Compound  Space group  System  Theory  Remark  Result
ZnSiPSb  Cc  -0.75% biaxial strain in the (001) plane  PBEsol  without LO-TO splitting  highest zone-center phonon 461 cm-1
AgIr2CuAl4  P4mm  -  LDA  -  density of states within about 0.2 eV of the Fermi level 0.266 states/eV per atom
ordered Ge$_{0.5}$Si$_{0.5}$SSe  C2  -  HSE06  -  electron effective mass 0.80 m_e
ordered TiMoGe$_{0.5}$Si$_{0.5}$  P4mm  -  PBEsol  -  lowest optical phonon at the zone centre (negative if imaginary) 121.1 cm⁻¹
Heusler FeCo$_2$Si  -  (001) plane strained biaxially by +2.25%, remaining dimensions unchanged  PBEsol+DMFT  -  largest lasting moment of a d shell in the paramagnet 2.562 μB; largest instantaneous moment of a d shell 2.757 μB
Ba3MgO  Pm-3m  -  r2SCAN  -  density of states within about 0.2 eV of the Fermi level 0.899 states/eV per atom; Drude plasma energy (mean over directions) 3.165 eV; resistivity times mean free path, ρλ (mean over directions) 21.26 10⁻¹⁶ Ω m²
MoSnGe$_2$  Pmc2$_1$  with the lattice vectors of SnPbGe$_2$  HSE06  -  magnetic moment 0.5 μB/atom
RbFrSeS$_3$  Cm  -  HSE12s  doubtful: it includes the strain energy of another functional's geometry  energy of mixing from FrRbSe4 and FrRbS4 in the C2/m structure 12.18 meV/atom
ZnPtY$_2$  P4/mmm  -  MACE-MPA-0 (machine-learned potential)  without LO-TO splitting  highest zone-center phonon 147 cm-1
La2PTe  P4/mmm  -  HISS+SOC  -  theoretical band gap 0.0 eV
ordered Hf$_{0.5}$Ti$_{0.5}$SeTe  Pm  biaxial ε$_∥$ = +1%, (100) plane  r2SCAN+D3(BJ)  -  lattice constant a 6.420 Å; lattice constant b 3.795 Å; lattice constant c 6.572 Å; density 6.633 g/cm³; mean distance to the nearest neighbour 2.661 Å; shortest distance from Te to its first shell of neighbours 2.800 Å
In2Ga3BP6  Pmm2  -  vdW-DF2  -  formation energy -0.2 eV/atom